{"compound": "ordered Ge₀.₂Si₀.₈", "space_group": "R3̄m, rhombohedral", "system": "B substituting for Si (B_Si) (site 3 of 4), site fraction 1/32", "method": "PBEsol", "calculated widest gap near the Fermi level [eV]": 0.344, "calculated gap between filled and empty levels [eV]": 0.000, "experimental value": "Ge0.2Si0.8 (alloy, amorphous): optical gap 1.62 eV (film, hydrogenated (a-Si1-xGex:H), glow discharge)"}